First-principles data

formula	space group	case	theory	remark	result
monoclinic ordered AuSe0.5S0.5	Cm	-	r2SCAN+rVV10 and r2SCAN	signs depend on the cell's orientation	piezoelectric coefficient d31 -5.5 pC/N; piezoelectric coefficient d32 1.6 pC/N; piezoelectric coefficient d33 -1.6 pC/N; piezoelectric coefficient d35 -11.1 pC/N
hexagonal DyCuAl	P-62m	-	DFT (r2SCAN)	-	plasma frequency 3.8 eV; square root of the mean-square Fermi velocity 0.42 ×10⁶ m/s; density of states at the Fermi level for both spins 0.61 per eV per atom; electron–phonon coupling constant λ 0.44; transport electron-phonon coupling constant 0.47; phonon energy at which the cumulative transport electron-phonon coupling reaches half its total 12 meV
tetragonal TlAlSe2	I4/mcm	-	r2SCAN and r2SCAN+rVV10	-	high-frequency dielectric constant ε∞ 7.62; ε_ion 20.8; optical index n 2.76; optical anisotropy Δn 0.105; reflectance R (hν < Eg) 0.219; optical polarizability 17.0 Å³ per formula unit
cubic Cd4Be3Si3O12Se	P-43n	-	DFT (r2SCAN)	signs depend on the cell's orientation	piezoelectric coefficient d14 3.8 pC/N
rhombohedral RbTbS2	R-3m	mobile electrons	r2SCAN with spin–orbit coupling	-	thermoelectric power at 600 K and a carrier density of 1e+18 cm⁻³ -622 μV K⁻¹; thermoelectric power at 600 K and a carrier density of 1e+19 cm⁻³ -425 μV K⁻¹; thermoelectric power at 600 K and a carrier density of 1e+20 cm⁻³ -233 μV K⁻¹; thermoelectric power at 600 K and a carrier density of 1e+21 cm⁻³ -81 μV K⁻¹
SnGeF6	Fm-3m	-	hybrid DFT (HSE06)	-	high-frequency dielectric constant ε∞ 2.24; optical index n 1.50; optical anisotropy Δn 0.000; reflectance R (hν < Eg) 0.040; optical polarizability 10.3 Å³ per formula unit
Ti2Ni2InSb	I-42d	-	r2SCAN with spin–orbit coupling	The undoped crystal's own electrons and holes change the coefficient by 10 μV/K or more up to 10¹⁹ per cm³ at 600 K and up to 10²⁰ at 900 K, and the second set's often at heavier doping and lower temperature too. Those values, of which some even have their sign reversed, hang on the gap, and on giving electrons and holes the same relaxation time. HSE06 gives these bands a gap of 0.60 eV	σ/τ at zero doping and T = 300 K 0.00023 ×10¹⁸ per Ω m s; σ/τ at zero doping and T = 600 K 0.11 ×10¹⁸ per Ω m s; σ/τ at zero doping and T = 900 K 1.0 ×10¹⁸ per Ω m s
monoclinic CaY2Si2S8	Cc	-	DFT (r2SCAN)	-	ΔE_hull 4 meV/atom; crystal binding energy relative to isolated atoms 5.00 eV atom⁻¹; calculated density 3.02 g/cm³
orthorhombic SiTe3	Pnma	-	r2SCAN+rVV10	has imaginary modes; without LO-TO splitting	highest phonon wavenumber at q = 0 (without LO–TO splitting) 373 cm⁻¹
monoclinic PbV2O6	C2/m	mobile electrons	r2SCAN with spin–orbit coupling	The electrons are so heavy that they may hop rather than move in bands, which the calculation assumes	thermoelectric power at 900 K and a carrier density of 1e+18 cm⁻³ -860 μV K⁻¹; thermoelectric power at 900 K and a carrier density of 1e+19 cm⁻³ -662 μV K⁻¹; thermoelectric power at 900 K and a carrier density of 1e+20 cm⁻³ -463 μV K⁻¹; thermoelectric power at 900 K and a carrier density of 1e+21 cm⁻³ -262 μV K⁻¹
monoclinic EuTaO4	P2/c	-	hybrid DFT (HSE06)	-	high-frequency dielectric constant ε∞ 4.24; optical index n 2.06; optical anisotropy Δn 0.107; reflectance R (hν < Eg) 0.120; optical polarizability 9.45 Å³ per formula unit
InGaS3	P61	at 600 K	DFT (r2SCAN)	-	lattice thermal conductivity 1.7 W/m-K; lattice thermal conductivity without isotope scattering 1.8 W/m-K; lattice contribution to the thermal conductivity with 100 nm grains 1.1 W/m-K; lattice thermal diffusivity (D_lat) 1.0 mm²/s; volumetric specific heat at constant volume 1.68 MJ/(m³ K); heat-capacity-weighted relative anharmonic linewidth (% of phonon frequency) 3.8